Computed values

Calculations on a Zn atom (bonded to 4 O; to 5 O without the defect; 2.02 Å from the defect) at an O vacancy (charge 0; the missing O was bonded to 1 In, 1 Ga and 1 Zn; nearest metals Ga at 1.4 Å, In at 1.8 Å, Zn at 2.0 Å, In at 3.6 Å and In at 3.8 Å) in amorphous oxide with a metal composition of In:Ga:Zn = 2:1:1 with r²SCAN (remark: not checked against measurements; a learned potential made the glass; with the core hole its sign may differ) yield an initial-state Zn 1s binding-energy shift (relative to its element's mean in the defect-free film) of 0.46 eV and an initial-state Zn 1s binding-energy shift (relative to the same atom without the defect) of 0.74 eV.

With PBEsol on r2SCAN geometries, we obtain for the I2 stacking fault on (0001) in hexagonal hafnium (space group P6₃/mmc) (εzz = +3% (z ∥ plane normal), enthalpy at the corresponding fixed σzz) (remark: not checked against measurements) a fault energy of 281 mJ/m².

Calculations on a C atom (bonded to H, 2 C and Mo; one of 6 alike) of intact adsorbed Mo(C6H6)2 on uncovered (110) face of molybdenum (0.89 nm⁻² coverage) with r2SCAN on r2SCAN+rVV10 geometries (remark: partly dissociated, with a bond stretched by over 18%; at best metastable, as a reacted form is lower) yield a Bader charge of C (ground state) of -0.15 e, a Bader charge of C (with the core hole, counting its charge) of -1.28 e, an adsorbate's gain of Bader electrons with the core hole (which overstates the charge transfer) of 0.93 and a range of the initial-state C 1s shifts over the like atoms (highest less lowest) of 0.32 eV.

With GGA-PBEsol, we obtain for Fe on Al's site in B2 RuAl (space group Pm-3m) (remark: not checked against measurements) a change in formation energy at a hydrostatic volume change of -1.5% of -34 meV, a change in formation energy at a hydrostatic volume change of +1.5% of 34 meV, a change in formation energy at -2% biaxial strain in the (001) plane of -50 meV, a change in formation energy at +2% biaxial strain in the (001) plane of 49 meV, a change in formation energy at -1% strain under uniaxial stress along [100] of -8 meV and a change in formation energy at +1% strain under uniaxial stress along [100] of 8 meV.

With transition-state theory on optB88-vdW//r2SCAN+rVV10, we obtain for the reaction O-H* + HfCp2Cl2 → O-Hf(C5H5)Cl2* + CpH (HfCp2Cl2 = dichlorobis(cyclopentadienyl)hafnium) on a-Al₂O₃ (7.2 OH/nm²) (cell footprint 1.11 nm², gas pressure set to 10 Pa) (remark: r2SCAN+rVV10 missed its lab check on sticking probabilities; one patch of a glass that a learned potential made; the slab has a lower form; with estimated vibrations) a log10 of the rate constant of the reaction from the adsorbed state in s⁻¹ (250 °C) of 5.2.

Calculations on the surface step CH₃C(C)CCH₃* + O* → CH₃C(C)CCH₂* + OH* on the (0001) face of ruthenium with r2SCAN+rVV10//rev-vdW-DF2 (remark: the same calculation in rev-vdW-DF2 missed its lab check) yield an activation barrier from the separately adsorbed reactants of 1.42 eV.

Calculations on a rutile cell of 8 TiO₂ formula units in which 1 Al and 1 Ta occupy Ti sites ((110) film, biaxial strain η = -2%, minimum-energy configuration among those sampled, Cm space group, ideal rutile coordinates with a ≤ b, single domain, strain-clamped, at 0 K) with r2SCAN+rVV10 with PBEsol's Born charges and ε∞ (remark: this method missed its lab check; for one orientation of the dopants; the cell is polar, so this may be a frozen ferroelectric's response; r2SCAN+rVV10 missed a lab check of how strain shifts anatase's soft mode; undoped rutile TiO2 comes out much too soft) yield a polarization induced by 1 MV/cm (normal to the film, in the softer sense) of 9.58 μC/cm² and an energy density stored at 1 MV/cm (normal to the film, in the softer sense) of 4.90 J/cm³.

Calculations on P_{N} in cubic boron nitride (space group F4̄3m) (zero net charge) with GGA-PBEsol yield an on-site force constant of P (in any direction) of 47.6 eV/Å².

Calculations on the gas-phase dissociative ionization e⁻ + SOF3 → SF3⁺ + O + 2 e⁻ with r2SCAN-D4//ωB97X-D3(BJ) (remark: not checked against measurements) yield a thermochemical threshold energy at 0 K of 12.73 eV.

Calculations on an isolated pair of neutral F and Na atoms (lowest electronic state found, relative to the separate atoms) with scalar-relativistic r2SCAN (remark: not checked against measurements) yield an interaction energy (0.8 Å apart) of 58.62 eV, an interaction energy (0.9 Å apart) of 41.37 eV, an interaction energy (1 Å apart) of 27.03 eV, an interaction energy (1.1 Å apart) of 16.01 eV, an interaction energy (1.2 Å apart) of 7.986 eV and an interaction energy (1.3 Å apart) of 2.717 eV.

Calculations on the reaction Hf* + 4 F* + 4 HCOOH(g) → Hf vacancy + Hf(HCOO)4(g) + 4 HF(g) at a top Hf atom (originally bonded to already come out onto the surface, 6.3 Å from its site, and has 6 F) on fluorinated (1̄11) facet of m-HfO₂ carrying 18.3 F per square nanometre (on a reconstructed surface, cell area 1.31 nm²) with HSE06-D3(BJ)//r2SCAN+rVV10 (remark: r2SCAN+rVV10 missed its lab check on which materials etch; the surface has many rebuilt forms, and lower ones may exist; the surface is metastable, as it has a lower form) yield an overall reaction energy per atom removed of 3.38 eV.

With r²SCAN, we obtain for an O atom (bonded to 1 In, 1 Ga and 1 Zn; to 1 In, 1 Ga and 2 Zn without the defect; 3.62 Å from the defect) at interstitial H (charge -1; as a hydroxyl; nearest metals Zn at 2.4 Å, Ga at 2.5 Å, Ga at 2.5 Å, In at 2.7 Å and Zn at 3.2 Å) in am-InGaZnO₄ (remark: not checked against measurements; a learned potential made the glass; metals trap two of the electrons, and in HSE06 such forms are almost never as stable as charge +1; includes a lasting rearrangement of the glass; without the cell's charged background, about 0.2 eV higher per unit of positive charge; with the core hole its sign may differ) an initial-state O 1s binding-energy shift (relative to its element's mean in the defect-free film) of -0.12 eV and an initial-state O 1s binding-energy shift (relative to the same atom without the defect) of -0.27 eV.